DFT results

Q: What does r2SCAN+D3(BJ) give for In3GaSe2S2 in R3m (at 3 GPa)?
A: The volume strain εV is -7.651 %.

Task: estimate the DFT (r2SCAN) result for BaSrIr4Ge4 in Cmmm.
Answer: density of states within about 0.2 eV of the Fermi energy 0.236 states/eV per atom, G_VRH 59.08 GPa, aggregate Young's modulus Y (VRH) 143.0 GPa, Poisson's ratio (Voigt–Reuss–Hill average) 0.211, polycrystalline longitudinal elastic wave velocity vl 3.900 km s⁻¹ and polycrystalline shear wave velocity 2.361 km s⁻¹